Computed values

Formula	Symmetry	System	Method	Aqueous decomposition free energy ΔG<sub>pbx</sub> at 1.23 V and pH 7 [eV/atom]	Fraction of atoms, not counting oxygen and hydrogen, that pass into solution or the gas phase at pH 7 and a potential of 1.23 V [%]	Pilling–Bedworth ratio for the O-containing solids formed at pH 7 and 1.23 V
WSe<sub>2</sub>	No. 190	pH: 7	a Pourbaix diagram	4.28	100	0.0